DFT results

| Crystal | Space group | Method | Result |
|---|---|---|---|
| monoclinic NpCe2Rb2S6 | No. 12 | r2SCAN+rVV10 | hole mass along the b-axis 19 m_e; hole effective mass along a 19 m_e |
| triclinic CdCuF5 | No. 2 | r2SCAN | energy above the ground-state hull 18 meV atom⁻¹; cohesion energy 3.34 eV atom⁻¹; density 4.90 g/cm3 |